First-principles data

At the GFN1-xTB (tight binding) level, SnGe3Si8 (P3m1) (-1.2% biaxial strain in the (0001) plane) shows an energy relative to the unstrained structure of 3.385 meV/atom and a half-trace of the in-plane stress tensor (compression negative) of -1.959 GPa.
At the rigid-ion Morse (force field) level, ordered Ca0.5Sr0.5TiO3 (#99) (biaxially strained by +3% in the (001) plane) (remark: doubtful) shows an energy relative to the unstrained structure of 16.93 meV/atom and a half-trace of the in-plane stress tensor (compression negative) of 7.325 GPa.
At the SevenNet-0+D3(BJ) (machine-learned potential) level, Cd3GeIn2O8 (#8) (-1.5% equibiaxial strain in (001), other strain components zero) shows an energy relative to the unstrained structure of 5.837 meV/atom and a half-trace of the in-plane stress tensor (compression negative) of -4.656 GPa.
According to PBE, a free-standing 2D crystal of ordered GeS0.5Se0.5 (biaxial in-plane strain ε = +1.2%) has an energy relative to the unstrained structure of 1.478 meV/atom and a mean in-plane stress (σxx + σyy)/2 (negative in compression) of 0.565 N/m.